Simulation summary

Calculations on ZrCoNiAl (F-43m) with r2SCAN yield an aluminum 3p occupation number per atom of 2.6 and an Al 3p-band center vs. EF (occupied states) of -3.17 eV.
With r2SCAN, we obtain for Sr2SiO4 (P2_1/m) a silicon 3p occupation number per atom of 0.9, an occupied Si 3p band center relative to the valence band maximum of -3.49 eV, an oxygen 2p occupation number per atom of 5.3 and an occupied O 2p band center relative to the valence band maximum of -1.99 eV.
With r²SCAN+rVV10, we obtain for NiPdNbTe3 (P2_1/m) a tellurium 5s occupation number per atom of 1.8, a Te 5s-band center vs. EF (occupied states) of -11.48 eV, a tellurium 5p occupation number per atom of 4.2 and a Te 5p-band center vs. EF (occupied states) of -3.23 eV.
Calculations on Hf2Ta4Ga3C3 (C2/c) with r2SCAN yield a hafnium 5d occupation number per atom of 3.0, a Hf 5d-band center vs. EF (occupied states) of -3.36 eV, a tantalum 5d occupation number per atom of 3.9, a Ta 5d-band center vs. EF (occupied states) of -3.55 eV, a gallium 4s occupation number per atom of 1.1 and a Ga 4s-band center vs. EF (occupied states) of -6.74 eV.
With r2SCAN, we obtain for Ba2SrSi6O12N2 (P-3) a nitrogen 2p occupation number per atom of 4.7 and an occupied N 2p band center relative to the valence band maximum of -3.17 eV.
Calculations on TiWP2 (P-3m1) with r2SCAN yield a titanium 3d occupation number per atom of 3.1, a Ti 3d-band center vs. EF (occupied states) of -2.23 eV, a tungsten 5d occupation number per atom of 5.2, a W 5d-band center vs. EF (occupied states) of -3.43 eV, a phosphorus 3p occupation number per atom of 3.6 and a P 3p-band center vs. EF (occupied states) of -4.37 eV.
Calculations on C13H13NO4 (C2) with r²SCAN+rVV10 yield a carbon 2p occupation number per atom of 2.8, an occupied C 2p band center relative to the valence band maximum of -4.36 eV, a hydrogen 1s occupation number per atom of 0.7, an occupied H 1s band center relative to the valence band maximum of -5.25 eV, an oxygen 2p occupation number per atom of 4.5 and an occupied O 2p band center relative to the valence band maximum of -3.50 eV.
With r2SCAN, we obtain for Hf2V4Ga3N3 (C2/c) a gallium 4p occupation number per atom of 2.4, a Ga 4p-band center vs. EF (occupied states) of -3.64 eV, a nitrogen 2p occupation number per atom of 4.1 and a N 2p-band center vs. EF (occupied states) of -5.95 eV.
With r²SCAN+rVV10, we obtain for Rb2VSe2S (C2/m) a rubidium 4p occupation number per atom of 6.0, an occupied Rb 4p band center relative to the valence band maximum of -11.08 eV, a vanadium 3d occupation number per atom of 3.8, an occupied V 3d band center relative to the valence band maximum of -2.39 eV, a selenium 4p occupation number per atom of 4.9 and an occupied Se 4p band center relative to the valence band maximum of -2.14 eV.
With r²SCAN+rVV10, we obtain for C30H30N8O6 (P-1) a carbon 2p occupation number per atom of 2.7, an occupied C 2p band center relative to the valence band maximum of -4.97 eV, a hydrogen 1s occupation number per atom of 0.7, an occupied H 1s band center relative to the valence band maximum of -5.75 eV, an oxygen 2p occupation number per atom of 4.6 and an occupied O 2p band center relative to the valence band maximum of -3.41 eV.
With r2SCAN, we obtain for La12Fe6In (Im-3) a lanthanum 5d occupation number per atom of 2.3, a La 5d-band center vs. EF (occupied states) of -1.39 eV, a lanthanum 4f occupation number per atom of 0.1, a La 4f-band center vs. EF (occupied states) of -1.07 eV, an iron 3d occupation number per atom of 6.8 and a Fe 3d-band center vs. EF (occupied states) of -2.23 eV.
With r2SCAN, we obtain for La2Pt9Zn (Cmmm) a zinc 3d occupation number per atom of 10 and a Zn 3d-band center vs. EF (occupied states) of -7.16 eV.
Calculations on La3Rh9Sn3Si2 (P-62m) with r2SCAN yield a lanthanum 5d occupation number per atom of 2.2, a La 5d-band center vs. EF (occupied states) of -3.16 eV, a lanthanum 4f occupation number per atom of 0.2, a La 4f-band center vs. EF (occupied states) of -2.34 eV, a rhodium 4d occupation number per atom of 8.4 and a Rh 4d-band center vs. EF (occupied states) of -2.74 eV.
With r²SCAN+rVV10, we obtain for CsSbCl4 (C2/m) a cesium 5p occupation number per atom of 6.0, an occupied Cs 5p band center relative to the valence band maximum of -6.67 eV, an antimony 5s occupation number per atom of 1.9, an occupied Sb 5s band center relative to the valence band maximum of -6.94 eV, an antimony 5p occupation number per atom of 2.0 and a chlorine 3p occupation number per atom of 5.5.
Calculations on AgAu3Ga2 (C2/c) with r2SCAN yield a gallium 4p occupation number per atom of 2.4 and a Ga 4p-band center vs. EF (occupied states) of -4.09 eV.
With r2SCAN, we obtain for LiAmTi2O6 (Pmc2_1) an oxygen 2p occupation number per atom of 4.9 and an occupied O 2p band center relative to the valence band maximum of -4.03 eV.
Calculations on BaFe2OS2 (Pmmn) with r2SCAN yield a sulfur 3p occupation number per atom of 5.0 and an occupied S 3p band center relative to the valence band maximum of -4.13 eV.
Calculations on Mg3AgAu6 (P21/m) with r2SCAN yield a silver 4d occupation number per atom of 9.9, an Ag 4d-band center vs. EF (occupied states) of -4.81 eV, a gold 5d occupation number per atom of 9.8 and an Au 5d-band center vs. EF (occupied states) of -4.76 eV.
With r2SCAN, we obtain for HfZrAs (P-62m) a hafnium 5d occupation number per atom of 3.2, a Hf 5d-band center vs. EF (occupied states) of -2.71 eV, a zirconium 4d occupation number per atom of 3.2, a Zr 4d-band center vs. EF (occupied states) of -2.30 eV, an arsenic 4s occupation number per atom of 1.4 and an As 4s-band center vs. EF (occupied states) of -12.50 eV.
Calculations on CsScSn2Cl8 (P-3) with r²SCAN+rVV10 yield a chlorine 3p occupation number per atom of 5.5 and an occupied Cl 3p band center relative to the valence band maximum of -2.21 eV.
Calculations on Rb3CeSc2Te6 (C2/m) with r²SCAN+rVV10 yield a rubidium 4p occupation number per atom of 6.0, an occupied Rb 4p band center relative to the valence band maximum of -11.94 eV, a cerium 5d occupation number per atom of 1.8, a cerium 4f occupation number per atom of 1.2, an occupied Ce 4f band center relative to the valence band maximum of -0.14 eV and a scandium 3d occupation number per atom of 1.6.
Calculations on MoFeGaC (P-3m1) with r2SCAN yield a gallium 4p occupation number per atom of 2.2, a Ga 4p-band center vs. EF (occupied states) of -4.04 eV, a carbon 2p occupation number per atom of 3.2 and a C 2p-band center vs. EF (occupied states) of -5.69 eV.
With r²SCAN+U+rVV10, we obtain for VO(H2PO2)2·H2O (C2/c) an oxygen 2p occupation number per atom of 4.9 and an occupied O 2p band center relative to the valence band maximum of -4.13 eV.
Calculations on LaCo6Ge6 (P6/mmm) with r2SCAN yield a lanthanum 5d occupation number per atom of 2.7, a La 5d-band center vs. EF (occupied states) of -4.04 eV, a lanthanum 4f occupation number per atom of 0.3, a La 4f-band center vs. EF (occupied states) of -2.25 eV, a cobalt 3d occupation number per atom of 7.9 and a Co 3d-band center vs. EF (occupied states) of -1.96 eV.
With r2SCAN, we obtain for Lu2O2(CO3) (Cmcm) an oxygen 2p occupation number per atom of 4.8 and an occupied O 2p band center relative to the valence band maximum of -2.84 eV.
With r2SCAN, we obtain for YNi4CuSn2 (R-3m) an yttrium 4d occupation number per atom of 2.1, an Y 4d-band center vs. EF (occupied states) of -2.10 eV, a nickel 3d occupation number per atom of 9.0, a Ni 3d-band center vs. EF (occupied states) of -1.81 eV, a copper 3d occupation number per atom of 9.7 and a Cu 3d-band center vs. EF (occupied states) of -2.98 eV.
Calculations on Cu3In2Cr4Se12 (C2/m) with r2SCAN yield a copper 3d occupation number per atom of 9.6, a Cu 3d-band center vs. EF (occupied states) of -2.16 eV, an indium 5s occupation number per atom of 1.0, an In 5s-band center vs. EF (occupied states) of -6.12 eV, an indium 5p occupation number per atom of 1.7 and a chromium 3d occupation number per atom of 4.7.
With r²SCAN+rVV10, we obtain for C7H7N5 (P2_1/c) a carbon 2p occupation number per atom of 2.5, an occupied C 2p band center relative to the valence band maximum of -5.43 eV, a hydrogen 1s occupation number per atom of 0.6, an occupied H 1s band center relative to the valence band maximum of -6.93 eV, a nitrogen 2p occupation number per atom of 3.7 and an occupied N 2p band center relative to the valence band maximum of -4.75 eV.
With r2SCAN, we obtain for Pd2Pt8Cu (C2/m) a palladium 4d occupation number per atom of 9.2, a Pd 4d-band center vs. EF (occupied states) of -3.11 eV, a platinum 5d occupation number per atom of 8.9, a Pt 5d-band center vs. EF (occupied states) of -3.28 eV, a copper 3d occupation number per atom of 9.8 and a Cu 3d-band center vs. EF (occupied states) of -1.96 eV.
Calculations on Mn3Pd5 (Cmmm) with r2SCAN yield a manganese 3d occupation number per atom of 5.4, a Mn 3d-band center vs. EF (occupied states) of -3.13 eV, a palladium 4d occupation number per atom of 9.4 and a Pd 4d-band center vs. EF (occupied states) of -2.80 eV.
With r2SCAN, we obtain for Ti3IrTe6 (R-3) an iridium 5d occupation number per atom of 8.2, an Ir 5d-band center vs. EF (occupied states) of -3.21 eV, a titanium 3d occupation number per atom of 2.9, a Ti 3d-band center vs. EF (occupied states) of -2.18 eV, a tellurium 5s occupation number per atom of 1.8 and a Te 5s-band center vs. EF (occupied states) of -11.89 eV.
With r2SCAN, we obtain for ZrTi2AgN (P4/mmm) a nitrogen 2p occupation number per atom of 4.2 and a N 2p-band center vs. EF (occupied states) of -5.18 eV.